First-principles data

| compound | system | method | remark | result |
|---|---|---|---|---|
| (0001) face of wurtzite-structure ZnO after hydroxylation, carrying 5.6 OH bridges per nm² | surface Zn atom (bonded to 3 O, and to O of the adsorbate; 1.3 Å below the adsorbate-free surface's top heavy atom; one of 2 alike) beside the adsorbed product of the step OH* + H2O2 → OOH* + H2O, adsorbed at a surface density of 0.92 × 10¹⁴ per cm² | PBEsol ΔSCF on r2SCAN+rVV10 geometries | the slab has an unscreened polarization field; the slab's own field lowers the top's lines by roughly 0.2 eV against the substrate's; the product may have lower forms | XPS chemical shift of Zn 2p3/2 from the substrate component 0.04 eV |
| amorphous SiO2 with 4.1 OH per nm² | band of the Si-O stretch of OH bonded to Ru and Si (mixed with the Si-O stretch of OH bonded to Si; one mode per cell) at the reacting site before the step O-H* + O-Ru(C5H5)* → (O)2Ru* + CpH (earlier: RuCp2 binds at O-H and loses Cp as CpH), 1.5 nm² cell | rev-vdW-DF2 | not checked against measurements; one small patch, and a learned potential made the glass | infrared band strength per cell for out-of-plane polarisation 9.6 km/mol |
| (2×1)-reconstructed Ge(100) with one H on every dimer atom after H→Br exchange of 1.6 per nm² | reaction H(surface) + 1/2 Br2(g) → Br(surface) + 1/2 H2(g), surface unit cell of 1.28 nm² | RPBE//r2SCAN+rVV10 | r2SCAN+rVV10 missed its lab check on metals | avg. reaction energy, zero to current coverage -1.20 eV |
| WF6 adsorbed on GaAs(110), with one OH on each top Ga and one H on each top As | coverage 0.74 per nm², reacted: WOF6 (with O from the surface, on Ga) | HSE06-D3//r2SCAN+rVV10 | not checked against measurements; the surface is metastable, as it has a lower form; other products may be lower | reactive adsorption energy from the gas (negative if exothermic) -1.47 eV |
| corundum (aluminum(III) oxide) | carbon dopant on an oxygen site next to a hafnium dopant on an aluminum site (C_O–Hf_Al), charge +1, atom: O with 3 Al at 1.81 to 2.12 Å and 1 Hf at 1.97 Å, 2.0 Å from the defect | r2SCAN | - | QTAIM atomic charge of O in the ground state -1.54 e; shift in the QTAIM atomic charge of O from its value in the defect-free crystal 0.13 e |
| bond scission SiH3N(CH3)2* → SiH2N(CH3)2* + H* on Ni/Si-terminated NiSi(111) bearing 1.9 coadsorbed dimethylaminopropoxide (dmap) per nm² | 1.54 nm² cell, dmap: 1-dimethylamino-2-propoxide | rev-vdW-DF2 | this method missed its lab check on clean surfaces' barriers; the layer has a lower arrangement that the search missed; any barrier to entering the layer is left out | apparent activation energy relative to the gas-phase reactant -0.89 eV |
| wurtzite gallium mononitride | boron dopant on a gallium site next to a cadmium dopant on a gallium site (B_Ga–Cd_Ga), net charge -1 e | r2SCAN | such values missed their lab check, which had only other elements | ΔE_B(Ga 2p) relative to the perfect crystal (initial state, mean of 2 atoms 2.7 Å from the defect centre) -0.34 eV; initial-state Ga 2p BE shift vs. pristine bulk (one atom, 3.5 Å from defect center) -0.23 eV; ΔE_B(Ga 2p) relative to the perfect crystal (initial state, mean of 2 atoms 3.6 Å from the defect centre) -0.49 eV; ΔE_B(Ga 2p) relative to the perfect crystal (initial state, mean of 3 atoms 4.1 Å from the defect centre) -0.20 eV; initial-state Ga 2p BE shift vs. pristine bulk (one atom, 4.3 Å from defect center) -0.51 eV; initial-state Ga 2p BE shift vs. pristine bulk (one atom, 4.7 Å from defect center) -0.23 eV |
| initially bare Ag(111), after adsorbing 6.9 N per nm² | reaction N(g) → N(surface), 0.86 nm² cell | r2SCAN+rVV10 | this method missed its lab check; a rebuilt layer, which a real surface needn't reach | avg. reaction energy, zero to current coverage -2.36 eV |